DFT results

r2SCAN meta-GGA predicts that scheelite-type NaLaW2O8 (I-4, No. 82) has a magnetic moment of 0.00 μB per atom.
r2SCAN+D4 gives Ge4H9Br7 (P1, No. 1) a magnetic moment of 0.00 μB per atom.
r2SCAN+rVV10 gives Ba2AsP5 (P1, No. 1) a density of 4.23 g/cm³, an energy above competing phases of 36 meV/atom and a cohesive energy of 3.96 eV/atom.
r2SCAN+U gives KCo2O3 (Cc, No. 9) a largest atomic moment of 2.74 μB, a magnetisation of 0.14 T and a lead of parallel spins over the best other order of -133 meV per magnetic atom.
HSE06 hybrid DFT gives KLaSn (Pnma, No. 62) a theoretical least direct gap of 0.98 eV.
GGA-PBE predicts that LuTa3B6 (Amm2) has a formation energy of -0.78 eV per atom.
HSE06 hybrid DFT gives NaMnSb (P4/nmm, No. 129) a theoretical least direct gap of 1.71 eV and a density of 4.32 g/cm³. In experiments on NaMnSb (P4/nmm), the density is 4.39 g/cm³ (Cu2Sb type, measured density).
r2SCAN+D4 predicts that AuS2I (C2/m, No. 12) has a density of 6.31 g/cm³ and an energy above competing phases of 66 meV/atom.